Calculated properties

K2Fr2BrCl3 (space group Pm) was studied in DFT-PBEsol, where its aggregate shear-wave velocity VS equals 1.362 km/s and its Debye temperature (elastic) equals 134.7 K.